Calculated properties

Compound; Space group; Case; Functional; Remark; Energy relative to the P-3m1 ordering with 29% unlike pairs [meV per atom]
Pb2Bi2S5; P-3m1; ordered P-3m1 structure with 0% unlike-atom pairs; PET-OMAD-S (machine-learned potential); doubtful: it includes the strain energy of another functional's geometry; 131.6